[r²SCAN] BiLi2KS4 [I-42m, no. 121]: E_form = -0.9 eV per atom
[optB86b-vdW] La4Al3PtGe4 [C2] (remark: doubtful: it includes the strain energy of another functional's geometry): E_form = -0.8 eV per atom
[r2SCAN-L] GaRuZn [Cmcm, no. 63]: E_form = -0.2 eV per atom
[GGA-PBEsol] SnAlSc6C2 [Fm-3m, no. 225]: E_form = -0.8 eV per atom
[HSE] FeNb2 [I4/mcm, no. 140]: E_form = 0.4 eV per atom
[MS-B86bl] Sc3LuN4 [P-6m2, no. 187]: E_form = -1.7 eV per atom
[GGA-PBEsol] AlRhW [P3_112, no. 151]: E_form = -0.2 eV per atom
[r²SCAN] Zn2MgSrGe2 [P-3m1, no. 164]: E_form = -0.4 eV per atom
[r²SCAN] tricopper germanide (Cu3Ge) [P6_3/mmc, no. 194]: E_form = 0.0 eV per atom
[PET-MAD-S 1.6 (machine-learned potential)] In2GaAs2Sb [P3m1, no. 156]: E_form = -0.3 eV per atom
[HSE] SnAuAg [F-43m, no. 216] (remark: doubtful: it includes the strain energy of another functional's geometry): E_form = -0.1 eV per atom
[SevenNet-l3i5 (machine-learned potential)] SnCuSb [P3m1, no. 156] (remark: doubtful: it relaxed to a cell whose proportions differ from the given one's by over 8%): E_form = 0.1 eV per atom
[SevenNet-0 (machine-learned potential)] WNbTa2Ge2Si6 [I4mm, no. 107]: E_form = -0.3 eV per atom
[SOGGA11] Hf2TiSe6 [C2/m] (remark: doubtful: it includes the strain energy of another functional's geometry): E_form = -1.3 eV per atom
[r2SCAN+SOC] palladium diphosphide (PdP2) [C2/c, no. 15] (remark: doubtful: it includes the strain energy of another functional's geometry): E_form = -0.5 eV per atom
[SevenNet-0 (machine-learned potential)] TaNbW2 [P2/m]: E_form = -0.1 eV per atom
[r²SCAN] Cu4ScY [C2/m, no. 12]: E_form = -0.2 eV per atom
[PET-OMat-S (machine-learned potential)] TiMoSiC3 [P3m1]: E_form = 0.1 eV per atom
[GGA-PBEsol] Cu2ZnGa2Se5 [Cm]: E_form = -0.5 eV per atom
[RPA@r2SCAN] AlLaSi2 [P-3m1, no. 164]: E_form = -0.5 eV per atom
[MACE-MPA-0 (machine-learned potential)] SnZn4SSe4 [R3m]: E_form = -0.6 eV per atom
[GGA-PBEsol] IrHf2Mg [Fm-3m, no. 225]: E_form = -0.3 eV per atom
[vdW-DF2] WV5N3 [P3m1]: E_form = -0.6 eV per atom
[HSE] AlPt [Pnma, no. 62]: E_form = -1.1 eV per atom [lab value: AlPt (P213): formation enthalpy = -1.04 eV/atom (298 K)]
[HSE] InCr2 [I4/mmm, no. 139]: E_form = 1.0 eV per atom
[r2SCAN+D3(BJ)-ATM+SOC] ThRb2Br2I4 [C2/m, no. 12]: E_form = -2.0 eV per atom
[r2SCAN+rVV10] AlPdBaSi2 [I-4m2, no. 119]: E_form = -0.6 eV per atom
[WC] AlMo [Pmma, no. 51] (remark: doubtful: it includes the strain energy of another functional's geometry): E_form = -0.1 eV per atom
[WC] Sr2Ga2Al2Te5S3 [P1]: E_form = -1.0 eV per atom
[PET-OMAD-S (machine-learned potential)] Cu4CaSrSi4 [Cmmm, no. 65]: E_form = -0.4 eV per atom
[r²SCAN] SbGaPAs [R3m]: E_form = 0.0 eV per atom
[r²SCAN] Hf4C3N [Pm-3m]: E_form = -1.4 eV per atom